{"formula": "bare Ru(10-10)", "case": "ordered monolayer of the phosphonic acid C4H11O3P (R-PO(OH)2 → RPO3H* + ½ H2, R = butyl), 4.36 molecules per nm², 1 per cell", "xc": "BEEF-vdW on rev-vdW-DF2 geometries", "remark": "this kind of calculation missed its lab check; such changes were mostly too negative", "coating-induced work function change [eV]": -1.36}
{"formula": "(101) surface of α-cristobalite SiO2 with 4.9 Q³ silanols/nm²", "case": "band of the torsion of OH bonded to Hf (the lower in wavenumber of 2 such; one mode per cell) at the reacting site after the step O-Hf(C5H5)(NMe2)(OH)* + H2O → O-Hf(C5H5)(OH)2* + HNMe2 (earlier: HfCp(NMe2)3 binds at O-H and loses NMe2 as HNMe2, then H2O replaces the grafted group's NMe2 with OH, releasing HNMe2), 1.6 nm² surface cell", "xc": "DFT-PBEsol", "remark": "not checked against measurements; the product may have lower forms; less sure, as it couples to atoms that were held", "infrared band strength per cell for out-of-plane polarisation [km/mol]": 33}
{"formula": "aqueous cleavage of the Si-N bond of Si(OSi(OH)3)(OH)2-NHSiH3 (a cluster model of nitride with silica on it) by HF", "case": "1 M etchant, 3 more waters treated explicitly, associative channel", "xc": "PBE0-D3(BJ)/SMD//B3LYP-D4", "remark": "this method missed its lab check", "G_rel of the reactant complex (RC) at 25 °C, with the infinitely separated reactants set to zero [kJ mol⁻¹]": 10.8}
{"formula": "4H-SiC", "sg": "P6_3mc", "case": "carbon-site vacancy neighboring vanadium at the silicon position, 4H polytype, charge +1, spin 1, on the hexagonal site of C and the hexagonal site of Si, about C3v symmetry, nucleus: Si with 3 C at 1.86 Å, 2.95 Å from the atom with the most spin, mean of 3 alike", "xc": "DD-PBE0 on HSE06 geometries", "remark": "the isotropic part lacks core polarization", "²⁹Si isotropic hyperfine coupling constant [MHz]": -1.79, "anisotropic part b of the silicon-29 hyperfine interaction (where A∥ = a + 2b) [MHz]": -2.56}
{"formula": "AlN (0001) face with adsorbed fluorine (F/top-layer Al atomic ratio = 0.75)", "case": "surface Al atom (bonded to 3 N, and to Cl of the adsorbate; 1.7 Å below the adsorbate-free surface's top heavy atom) beside reacted SiH2Cl2 (split into ClH2Si (on Al and F) and Cl (on Al)), adsorbate coverage of 1.00 per nm²", "xc": "HSE06 ΔSCF on r2SCAN+rVV10 geometries", "remark": "its lab check passed, but had no case like this; the slab has an unscreened polarization field; the slab's own field lowers the top's lines by roughly 0.55 eV against the substrate's; other products may be lower", "binding energy offset of the aluminum 2p3/2 photoemission peak from the substrate's own peak [eV]": -0.19}
{"formula": "amorphous Si3N4 surface with 4.3 NH2 and 4.3 NH groups per nm²", "case": "F atom (bonded to Si of the surface) of reacted hexafluorobutadiene (split into C4F5 (on N) and F (on Si)), adsorbate coverage of 0.86 per nm²", "xc": "r2SCAN ΔSCF on r2SCAN+rVV10 geometries", "remark": "not checked against measurements; one small patch, and a learned potential made the glass; the surface is metastable, as it has a lower form; other products may be lower", "ΔEB(F 1s) relative to gas-phase C4F6, F bonded to C at 1.31 Å [eV]": -5.07, "initial-state part of the F 1s shift (relative to F bonded to C in gaseous C4F6, F-C 1.31 Å) [eV]": -3.72, "final-state (screening) part of the F 1s shift (relative to F bonded to C in gaseous C4F6, F-C 1.31 Å) [eV]": -1.35}
{"formula": "CHCHCHCHC(ads) → CHCHC(ads) + C2H2(ads) on HfSi(210) (Si termination, cell axes b < c < a)", "xc": "r2SCAN+rVV10//rev-vdW-DF2", "remark": "not checked against measurements", "reaction energy E_rxn, non-interacting separate adsorbates [eV]": 0.33}
{"formula": "extra Ni atom in organosilicate glass (SiCOH) with one methyl group to three Si", "case": "for q = 0, averaged over cells with only the lowest-energy site of each counted", "xc": "DFT (r2SCAN)", "remark": "the glass is a bond-switching model", "QTAIM charge of Ni [e]": -0.06, "total spin moment M_tot [Bohr magnetons]": 0.0}
{"formula": "reaction H2O2* → 2 OH* on Ir(111) precovered with 1.9 (MeCp) per nm²", "case": "supercell area of 1.61 nm²", "xc": "rev-vdW-DF2", "remark": "not checked against measurements", "reaction energy E_rxn, non-interacting separate adsorbates [eV]": -2.52}
{"formula": "bare, distorted (100) surface of cubic TaN", "case": "surface N atom (bonded to 4 Ta, and to Al of the adsorbate; 0.2 Å above the adsorbate-free surface's top heavy atom) beside intact adsorbed AlMe2Cl, adsorbate coverage of 0.65 per nm²", "xc": "r2SCAN on r2SCAN+rVV10 geometries", "remark": "the thin slab distorts; the surface is metastable, as it has a lower form", "atoms-in-molecules (AIM) charge on N in the ground state [e]": -1.85, "Bader charge on N in the core-hole state, including the charge of the hole [e]": -1.53}
{"formula": "anatase TiO2", "sg": "I41/amd", "case": "Mg on Ti's site, net spin 2 μB at charge +2 and 1 μB at charge +1", "xc": "hybrid DFT (HSE06)", "remark": "the same atoms are lower as another defect; such values missed their lab check", "Franck–Condon shift dFC in charge state +2, from the geometry of charge state +1 [eV]": 0.83, "S (q = +2, from the q = +1 geometry)": 17, "effective phonon frequency ħΩ for charge state +2 in the +2/+1 configuration coordinate diagram [meV]": 40, "Franck–Condon shift dFC in charge state +1, from the geometry of charge state +2 [eV]": 1.43, "S (q = +1, from the q = +2 geometry)": 28, "effective phonon frequency ħΩ for charge state +1 in the +2/+1 configuration coordinate diagram [meV]": 47}
{"formula": "Ag substituting for Cu at the (211) twin boundary in θ-CuAl2", "case": "2.71 solute atoms per nm²", "xc": "LAK + Landauer transport", "remark": "the same calculation in r2SCAN missed its lab check on pure metals' clean boundaries; may include another fault beside the boundary; may not be converged", "added area-specific resistance vs. the undoped boundary [fΩ m²]": 0.015, "RA product [fΩ m²]": 0.962, "1 − T̄ (T̄ = mean electron transmission probability) [%]": 47.3, "Landauer–Büttiker conductance per unit area [×10¹⁵ S/m²]": 0.4914}
{"formula": "GeTe", "sg": "R3m", "case": "polar rhombohedral structure, in biaxial tension in (0001), equal strains in the plane, free along its normal", "xc": "DFT (r2SCAN)", "remark": "past the first instability in r2SCAN", "mean in-plane true stress σ∥ (biaxial ε = 15%) [GPa]": 7.97, "mean in-plane true stress σ∥ (biaxial ε = 16%) [GPa]": 8.24}
{"formula": "SrVO3(001)/Pca2_1-HfO2(001)/SrVO3(001) heterostructure in short circuit with VO2 electrode termination at both interfaces", "case": "t = 8 cation planes, cubic perovskite SrVO3 electrode adopting the film lattice, abrupt interfaces, monodomain, P counted from cubic fluorite", "xc": "r2SCAN+rVV10", "remark": "not checked against measurements; the electrode is strained by up to 7.2%; an electrode reconstructed; sensitive to spin", "out-of-plane internal field E_int in the film (positive if parallel to the polarization) [MV/cm]": 4.9}
{"formula": "Ge(111) with a monolayer of H (one on each outermost Ge atom)", "case": "etch step (*Ge)GeH(OH)2 + HCl(g) → *GeH + GeHCl(OH)2(g) (HCl breaking the last Ge-Ge back bond), cell area 1.25 nm²", "xc": "HSE06-D3(BJ)//r2SCAN+rVV10", "remark": "r2SCAN+rVV10 missed its lab check on barriers", "ΔE‡ relative to the adsorbed reactants [eV]": 1.56, "transition-state energy minus the sum of the isolated reactant energies [eV]": 1.16, "backward activation energy Ea,b (adsorbed products as reference) [eV]": 1.48}
{"formula": "TaCl5* ⟶ TaCl4* + Cl* on a 7.9 nm⁻² Cl-precovered, Si-terminated TaSi2(10-12) surface", "case": "supercell area of 1.53 nm²", "xc": "harmonic transition-state theory on r2SCAN+rVV10//rev-vdW-DF2", "remark": "the same calculation in rev-vdW-DF2 missed its lab check on clean surfaces' barriers; the surface itself rearranges; the layer rearranges into a lower form than its reference; the layer has a lower arrangement that the search missed; the saddle has no imaginary mode on a rigid slab; counts from the reactant's rearranged layer; the top may be too high, as its layer is in a higher form than the reactant's; may include a further rebuilding of the surface; may be too fast, as any rise to the separated fragments isn't counted", "log10(k1/s⁻¹), forward step, T = 200 °C": -8.8, "log10(k1/s⁻¹), forward step, T = 300 °C": -5.2, "log10(k1/s⁻¹), forward step, T = 400 °C": -2.7}
{"formula": "clean (0001) surface of hexagonal La2O3", "case": "F atom (bonded to 3 La of the surface) of reacted ClF3 (split into ClF (on La) and 2 × F (on La)), adsorbate coverage of 0.83 per nm²", "xc": "HSE06 ΔSCF on r2SCAN+rVV10 geometries", "remark": "not checked against measurements; other products may be lower; a little less sure, as it converged slowly", "ΔBE F 1s vs. gaseous ClF3 reference averaged over 3 F atoms bonded to Cl [eV]": -5.08}
{"formula": "single Rh atom on free-standing ML 1T-ZrS2 with a top-bottom S vacancy pair at the shortest possible separation", "xc": "r2SCAN+rVV10", "remark": "not checked against measurements; the empty opening is metastable; assumes that the spin changes freely; leaving the opening costs more", "out-of-plane migration barrier through the layer, starting at the deepest site [eV]": 1.33}
{"formula": "TaAl3", "sg": "I4/mmm", "case": "D0₂₂-type, tensile strain along [100] with all other stress components relaxed", "xc": "DFT (r2SCAN)", "σ_true (tension, ε = 1%) [GPa]": 2.27, "σ_true (tension, ε = 2.5%) [GPa]": 5.60, "σ_true (tension, ε = 5%) [GPa]": 10.9, "σ_true (tension, ε = 7.5%) [GPa]": 15.6, "σ_true (tension, ε = 10%) [GPa]": 19.5, "σ_true (tension, ε = 12.5%) [GPa]": 22.5}
{"formula": "amorphous In-Ga-O with In:Ga = 1:1", "case": "O atom (bonded to 2 In and 1 Ga; 3.07 Å from the defect) at interstitial H (charge -1; as a hydroxyl; nearest metals In at 2.4 Å, Ga at 2.4 Å, Ga at 2.5 Å, Ga at 2.8 Å and Ga at 3.1 Å)", "xc": "HSE06 on r2SCAN geometries", "remark": "such values missed their lab check; a learned potential made the glass; it may ionize in a larger cell; metals trap two of the electrons, and in HSE06 such forms are almost never as stable as charge +1; the sign means little, as η is near 1", "electric quadrupole coupling constant C_Q of the O-17 nucleus [MHz]": 4.59}
{"formula": "HfF4 surface with (100) orientation", "case": "ligand transfer F* + SiHCl(CH3)2 → Cl* + SiHF(CH3)2, which hands Cl to a top Hf atom (originally bonded to 6 F), 1.52 nm² supercell", "xc": "r2SCAN+rVV10", "remark": "not checked against measurements", "most strongly bound state energy found, relative to the isolated reactants [eV]": -1.38, "ΔE from the most strongly bound state found to the isolated products [eV]": 1.23}
{"formula": "wurtzite GaN", "sg": "P6_3mc", "case": "P_i, neutral defect, S = 1/2, concentration 1 × 10²⁰ cm⁻³, directionally averaged", "xc": "r2SCAN + T-matrix and Boltzmann transport", "remark": "this method missed its lab check; leaves out scattering by the defect's spin or reorientation", "phonon thermal conductivity kph at 300 K for a Casimir length of 20 nm [W/mK]": 14.7, "phonon thermal conductivity kph at 300 K for a Casimir length of 100 nm [W/mK]": 30.1, "phonon thermal conductivity kph at 300 K for a Casimir length of 1000 nm [W/mK]": 54.5}
{"formula": "Ga2O3 in the amorphous state", "case": "O atom (bonded to 3 Ga at 1.82 to 2.00 Å) (the higher in coupling of 2 such), defect-free, melt-quenched sample 7", "xc": "LAK on r2SCAN geometries", "remark": "such values missed their lab check; a learned potential made the glass", "electric quadrupole coupling constant C_Q of the O-17 nucleus [MHz]": 6.28}
{"formula": "gaseous Co(vtms)(CO)2(NO)", "case": "name: dicarbonyl(nitrosyl)(vinyltrimethylsilane)cobalt", "xc": "G0W0@ωB97X-D3(BJ)//ωB97X-D3(BJ)", "remark": "not checked against measurements; spin-contaminated", "EB of occupied level 13 (numbered from the HOMO, degenerate levels grouped) [eV]": 11.0, "EB of occupied level 14 (numbered from the HOMO, degenerate levels grouped) [eV]": 11.4, "EB of occupied level 15 (numbered from the HOMO, degenerate levels grouped) [eV]": 11.5, "EB of occupied level 16 (numbered from the HOMO, degenerate levels grouped) [eV]": 13.8, "EB of occupied level 17 (numbered from the HOMO, degenerate levels grouped) [eV]": 13.8, "EB of occupied level 18 (numbered from the HOMO, degenerate levels grouped) [eV]": 14.2}